## amorphous Ga-Zn oxide (Ga:Zn = 5:1), O atom (bonded to 3 Ga; 3.73 Å from the defect) at interstitial H (charge +1; as a hydroxyl; nearest metals Ga at 2.4 Å, Ga at 2.5 Å, Ga at 2.7 Å, Ga at 3.1 Å and Ga at 3.4 Å)
LAK on r2SCAN geometries results
remark: such values missed their lab check; a learned potential made the glass; includes a lasting rearrangement of the glass
nuclear quadrupole coupling constant C_Q of ¹⁷O: 5.64 MHz

## bare zinc-blende ZnS(110), surface Zn atom (bonded to 3 S, and to O of the adsorbate; 0.3 Å below the adsorbate-free surface's top heavy atom; one of 2 alike) beside intact adsorbed MoO2Cl2, coverage 0.82 per nm²
r2SCAN on r2SCAN+rVV10 geometries results
Zn Bader charge (ground state): 1.00 e
Bader charge on Zn in the core-hole state, including the charge of the hole: 1.50 e

## osmium in P63/mmc, No. 194, lithium diffusion via vacancies, substitutional on the Os site, paired with V_Os
PBEsol on r2SCAN geometries results
remark: the same calculation in r2SCAN missed its lab check on differences between solutes
activation energy of diffusion with equilibrium vacancies: 6.07 eV
extrinsic diffusion activation energy (fixed vacancy concentration): 2.59 eV

## 4H-silicon carbide in P63mc, No. 186, rhodium at the carbon position, polytype 4H, site C(k), defect charge -1, Rh off-site after relaxation, scattering by free carriers excluded, direction-averaged
PBEsol (partly with r2SCAN force constants) + T-matrix and Boltzmann transport results
remark: the same calculation in r2SCAN missed its lab check on dopants that give free carriers; the defect's scattering is probably a little low; from a small supercell, whose images affect the defect strongly
threshold defect concentration (10% decrease in lattice thermal conductivity κ_lat, 300 K): 8.7e+17 per cm³
threshold defect concentration (50% decrease in lattice thermal conductivity κ_lat, 300 K): 2.8e+19 per cm³

## single aluminum adatom at the B-type step edge, with its triangular microfacet, on gold (111)
r2SCAN+rVV10 results
remark: this method missed its lab check on barriers; the adatom is metastable, as it's lower once it enters or rearranges the surface; a lower route may have been missed
hopping activation energy along the base of the step: 0.185 eV

## the gas-phase dissociative ionization e⁻ + Pt(CO)2(thf) → Pt(CO)2 + THF⁺ + 2 e⁻, thf: tetrahydrofuran
PBE0-D3(BJ)//ωB97X-D3(BJ) results
remark: not checked against measurements
E_th (thermochemical, 0 K): 9.36 eV

## CH3NC(CH3)NCH* dissociation to CH3NC(CH3)NC* + H* at the (0001) surface of cobalt
harmonic transition-state theory on optB88-vdW//rev-vdW-DF2 results
remark: the same calculation in rev-vdW-DF2 missed its lab check on barriers
log10 of the rate constant of the forward reaction in s⁻¹ at 200 °C: 1.9
log10 of the rate constant of the forward reaction in s⁻¹ at 300 °C: 3.7
log10 of the rate constant of the forward reaction in s⁻¹ at 400 °C: 4.9
log10(k_rev/s⁻¹) at 300 °C, per site at unit coverages: 1.0

## antipolar o-Hf0.5Zr0.5O2 (Pbca), polar-phase (101) in-plane lattice, ε_∥ = 0%, this phase in its lowest-energy epitaxial orientation, single quasirandom Hf16Zr16O64 supercell
GGA-PBEsol results
remark: not checked against measurements
calculated band-gap energy: 3.95 eV

## β-Si3N4(0001) at surface densities of 6.0 F nm⁻² and 6.0 NH nm⁻², etch step (*N)2(*NH)SiF + HF(g) → (*N)(*NH)SiF2 + *NH (HF breaking the Si-N back bond (to *N)), cell area 1.50 nm²
RPBE//r2SCAN+rVV10 results
remark: not checked against measurements
reactant adsorption energy (negative if bound): 0.02 eV

## cubic indium oxide, arsenic at the oxygen position, overall spin moment 1 μB when the defect charge is +2, 0 μB when it is +1
HISS results
remark: it has rearranged away from the named sites; one charge is never the lowest (negative U); the host also self-traps holes; such barriers missed their lab check, and real ones can be far lower
non-radiative hole-capture barrier by Marcus theory, starting from charge state +1: 0.33 eV

## gaseous Mo(C6H6)(CO)2, name: (benzene)dicarbonylmolybdenum
binary-encounter-Bethe (BEB) theory on Hartree-Fock orbitals with an ωB97M-V threshold results
remark: not checked against measurements
Maxwellian electron-impact ionization rate coefficient at T_e = 2 eV: 2e-15 m³/s

## amorphous In-Zn mixed oxide with a molar In-to-Zn ratio of 1:5, O atom (bonded to 1 In and 3 Zn; 2.40 Å from the defect) at an O vacancy (charge +2; the missing O was bonded to 1 In and 2 Zn; nearest metals In at 2.1 Å, Zn at 2.3 Å, Zn at 2.4 Å, Zn at 3.1 Å and Zn at 3.1 Å)
r²SCAN results
remark: such values missed their lab check; a learned potential made the glass
nuclear quadrupole coupling constant C_Q of ¹⁷O: -3.05 MHz
EFG asymmetry parameter η: 0.55

## protolytic elimination of HCl from InCl2I + HI to form InClI2 in the gas phase
transition-state theory with Eckart tunneling on r2SCAN-D4//ωB97X-D3(BJ) results
remark: the same calculation in ωB97M-V missed its lab check on rates; overstated, as the saddle lies below the reactants
log₁₀ of the rate coefficient in cm³ molecule⁻¹ s⁻¹ at 100 °C in the high-pressure limit: -9.9
log₁₀ of the rate coefficient in cm³ molecule⁻¹ s⁻¹ at 200 °C in the high-pressure limit: -10.4
log₁₀ of the rate coefficient in cm³ molecule⁻¹ s⁻¹ at 300 °C in the high-pressure limit: -10.8
log₁₀ of the rate coefficient in cm³ molecule⁻¹ s⁻¹ at 400 °C in the high-pressure limit: -11.1

## interstitial C near the interface of nitrided SiO2 on the polar faces of 4H-SiC, 5.6 Å into the amorphous SiO2 from interface 2, the C face, (000-1), of 4H-SiC against nitrided SiO2, bonded to 2 O + 1 Si at charge +2, bonded to 1 O + 2 Si at charge -2
TASK results
remark: one site in one model; shallow levels aren't counted; includes a wider rearrangement of the stack; its rebonding leaves an atom further out short of a bond; involves a charge that breaks a bond of the interface's own; the defect moves or rebonds away from this site
stable charge state q at E_F = E_V (4H-SiC): 2 e
stable defect charge in the n-type limit (E_F = E_CBM) of 4H-SiC: -1 e

## gaseous PtCl2(cod), name: dichloro(1,5-cyclooctadiene)platinum
ωB97M-V//ωB97X-D3(BJ) results
C 2p component of the MO hosting the attached electron after geometry relaxation of the anion: 41 %
Pt 5d component of the MO hosting the attached electron after geometry relaxation of the anion: 34 %
Cl 3p component of the MO hosting the attached electron after geometry relaxation of the anion: 15 %
portion of the geometry-optimised anion's extra-electron orbital falling outside the shells occupied in the free atoms: 4 %
r_rms (added-electron orbital, anion at its optimized geometry): 2.2 Å

## heavily sulfur-doped BP (F-43m, 2.7×10²¹ dopant atoms/cm³ on 6.25% of the phosphorus sites), periodic dopants in charge state q = 0, undoped lattice parameters from r2SCAN, w/o SOC
LAK on r2SCAN geometries results
remark: not checked against measurements
E_F relative to the CB edge (undoped host, rigid bands, equal number of added electrons): 0.460 eV
Fermi-level density of states N(E_F) for the same number of electrons in rigid host bands: 9.4e+21 per eV per cm³

## Dy2O3 in Ia-3, interstitial Ti
r²SCAN results
titanium Bader net charge at a total defect charge of +4: 2.13 e
titanium Bader net charge at a total defect charge of +3: 1.90 e
titanium Bader net charge at a total defect charge of +2: 1.55 e
titanium Bader net charge at a total defect charge of +1: 1.11 e
titanium Bader net charge at a total defect charge of 0: 0.99 e

## O interstitial at the asymmetric Σ27 (1 -4 1)/(-11 -4 5) grain boundary in fcc Ir (35.4° misorientation), 123 sites prescreened with a machine-learned potential, this one at rank 3 from the most stable, 1.06 solute atoms per square nanometre
r²SCAN results
remark: the solute changed the boundary's structure
min. O-Ir interatomic distance, d_min: 2.01 Å
Bader charge on the oxygen solute: -0.92 e
volume of the O solute's Voronoi cell: 13.4 Å³

## low-density amorphous InGaZnO4 (4.75 g/cm³) with one O atom replaced by F, avg. over sites
HSE06 (relaxed in HSE06) results
remark: a learned potential made the glass; not checked against measurements
Fermi level, counted upwards from the conduction band minimum, at which the ion takes two electrons and parts into a neutral O vacancy and a distant ion (charge +1): 0.21 eV

## single As-for-Ti substitution 1.0 Å deep in the Si-terminated C49-TiSi2(021) slab, cell axes a < c < b, As moves off the lattice site on relaxation
RPBE on rescaled rev-vdW-DF2 geometries results
remark: the same calculation in rev-vdW-DF2 missed its lab check on pure metals; the real surface would probably be partly covered by its own adatoms; reference state: metastable, as a structure with a displaced host atom lies lower
segregation energy relative to the equivalent site 4.5 Å below the surface (negative if this site is favored): -1.93 eV

## amorphous In-Zn mixed oxide with a molar In-to-Zn ratio of 1:2, O atom (bonded to 2 In and 2 Zn; 3.02 Å from the defect) at an O vacancy (charge +2; the missing O was bonded to 1 In and 3 Zn; nearest metals Zn at 2.5 Å, In at 2.8 Å, Zn at 2.9 Å, Zn at 3.0 Å and Zn at 3.1 Å)
HSE06 on r2SCAN geometries results
remark: such values missed their lab check; a learned potential made the glass
nuclear quadrupole coupling constant C_Q of ¹⁷O: 2.55 MHz

## single W adatom on the Cu(100) surface whose outermost layer is one-quarter Zn
r2SCAN+rVV10 results
remark: the adatom is metastable, as it's lower once it enters or rearranges the surface; functionals disagree on its spin; the added element's arrangement is assumed
shortest distance to an Cu atom at the most stable adsorption site: 2.48 Å
Δz from the clean surface's topmost atom, at the most stable binding site: 1.73 Å
Bader charge at the lowest-energy site: 0.20 e
magnitude of the Hirshfeld atomic spin population N↑ − N↓ of the adatom at the minimum-energy site: 3.38 Bohr magnetons

## Ru48Mo12N40 in the amorphous state, quenched from the melt
GGA-PBEsol results
remark: some light atoms bonded to each other; not fully relaxed; a learned potential made the glass
dens.: 9.19 g/cm^3

## α-quartz SiO2(0001), geminal silanol density 9.7 nm⁻², loaded with 5.6 nm⁻² HF, one impact of a neutral 25 eV Ar atom, incidence along the normal, b = 0.63 Å to O at height 3.1 Å above the top and b = 0.63 Å to H at height 2.6 Å above the top, aimed 0.1 Å from the highest Si atom, slab at 0 K, depths referenced to the host's highest atom, positive below, negative above
r2SCAN molecular dynamics results
remark: one trajectory, not a mean
distance from the projectile to the nearest atom at 53.3 fs: 2.30 Å
distance from the projectile to the nearest atom at 121.3 fs: 2.35 Å
distance from the projectile to the nearest atom at 207.9 fs: 2.92 Å
distance from the projectile to the nearest atom at 294.7 fs: 2.34 Å
distance from the projectile to the nearest atom at 412 fs: 3.20 Å

## reaction Rh(hfac)(CO)2* + O* → Rh(CO)2* + CF3C(O)2CHC(CF3)O* on Rh(211) precovered with 5.6 O per nm², 1.78 nm² cell, hfac: hexafluoroacetylacetonate
rev-vdW-DF2 results
remark: this method missed its lab check on clean surfaces' barriers; the layer rearranges into a higher form than its reference, and a lower one may exist; the barrier may be too low, as DFT didn't follow the whole path; DFT didn't follow the whole path
transition-state energy relative to the separately adsorbed reactants: 1.16 eV

## the aqueous cleavage of the Si-N bond of Si(NH2)F2-NHSiH3 (a cluster model of silicon nitride) by two HF, 3 further explicit waters, etchant at 1 mol/L, its parts already together, associative path
r2SCAN-D4/SMD//B3LYP-D4 results
remark: this method missed its lab check; probably overstates the barrier, as another protonated group would leave first; rough, as its top isn't a saddle; ωB97M-V's Si-N barriers are far below those from measured etch rates
ΔG‡ at 25 °C (maximum rise in G from the reactants or any prior minimum): 50.4 kJ/mol
log10 k (Eyring, per bond, k in s⁻¹, 25 °C, 1 M preassociated etchant): 4.0

## amorphous In-Ga-Zn oxide (In:Ga:Zn = 1:3:2), O atom (bonded to 2 In and 2 Zn; 3.47 Å from the defect) at an O vacancy (charge 0; the missing O was bonded to 1 In, 1 Ga and 2 Zn; nearest metals In at 1.5 Å, Zn at 1.8 Å, Ga at 2.0 Å, Zn at 2.5 Å and Ga at 3.6 Å)
LAK on r2SCAN geometries results
remark: such values missed their lab check; a learned potential made the glass
nuclear quadrupole coupling constant C_Q of ¹⁷O: 1.83 MHz

## Ni at the coincidence interface of Mo(110) with N-terminated TiN(111), most stable site, one solute atom per 0.98 nm², matched at 14:13 surface cells, rotated by 0.8°, TiN strained by 0.2% and -2.7%
r²SCAN results
remark: an idealized interface, with no sites tried inside the TiN
distance from the Ni solute to the nearest Mo atom: 2.64 Å
distance from the Ni solute to the nearest N atom: 3.51 Å
Bader charge on the Ni solute atom: -0.50 e
μ_Hirshfeld(Ni solute): 0.00 Bohr magnetons
Voronoi polyhedral volume of the Ni solute atom: 15.6 Å³

## gas-phase ion-pair formation e⁻ + Si(tBu)Cl3 → SiCl3⁻ + tBu⁺ + e⁻
CCSD(T)//ωB97X-D3(BJ) results
remark: not checked against measurements
E_th (thermochemical, 0 K): 7.64 eV

## CO* on Si-terminated RhSi(011) (MnP prototype, b < a < c) at a preadsorbed Cl coverage of 6.3 nm⁻², supercell area of 1.58 nm²
rev-vdW-DF2 results
net charge of the adsorbed species by Bader analysis: -0.14 e
adsorbate-induced work function change: 0.01 eV
upper end of the adsorbate's harmonic vibrational spectrum: 1935 cm^-1

## Si3H8* → SiH3SiH2SiH2* + H* on Cl-precovered, Si-terminated tetragonal WSi2(112) (8.0 Cl/nm²), supercell area of 1.24 nm²
r2SCAN+rVV10//rev-vdW-DF2 results
remark: the same calculation in rev-vdW-DF2 missed its lab check on clean surfaces' barriers; the layer has a lower arrangement that the search missed; the surface itself rearranges; counts from the reactant's rearranged layer; the top may be too high, as its layer is in a higher form than the reactant's; may include a further rebuilding of the surface; it binds differently on the clean surface
change in apparent activation energy relative to the clean surface, both measured from the gas phase: 0.59 eV

## the first transition state in the aqueous cleavage of the Si-N bond of Si(OH)3-NHSiH3 (a cluster model of silicon nitride) by HF2⁻, no further explicit waters, etchant at 1 mol/L, associative path; at this point: Si-F forms
ωB97M-V/SMD//B3LYP-D4 results
Wiberg bond order between the central Si and the leaving N: 0.75
IAO-derived charge of the silicon center: 1.86 e
IAO charge on the leaving N: -1.20 e
Si-F WBO (bond being formed): 0.25